DFT results

With HSE06, we obtain for an AgPt(010) slab [Pmmn] (thickness t = 4.7 Å) (remark: doubtful: it includes the strain energy of another functional's geometry) a specific surface energy of 1.19 J m⁻².